Simulation summary

Crystal & Space group & Case & Theory & Result \\
\hline
MnPt$_{15}$ & Pm$\bar{3}$m & - & PBEsol+DMFT & largest long-lived d-shell local moment in the paramagnetic state 4.100 μ_B; largest equal-time local magnetic moment of any d shell 4.203 μ_B \\
Y$_{2}$Mo$_{2}$O$_{7}$ & Fd$\bar{3}$m & at 10 GPa & PBEsol+DMFT & largest long-lived d-shell local moment in the paramagnetic state 1.588 μ_B; largest equal-time local magnetic moment of any d shell 2.110 μ_B; mass enhancement factor 3.481 \\